Simulation summary

reaction Ru(dmpd)2* + O* → Ru(dmpd)* + CH3C(CH2)CHC(CH2)(CH3)O* on Ru(10-15), dmpd: 2,4-dimethylpentadienyl by RPBE//rev-vdW-DF2 (remark: a much lower path may exist; only an estimate, as no saddle converged) → activation energy relative to the separately adsorbed reactants 2.20 eV
surface step CHCHC* + O* → CCHC* + OH* on the (211) face of rhodium by RPBE//rev-vdW-DF2 (remark: a much lower path may exist) → activation energy relative to the separately adsorbed reactants 1.83 eV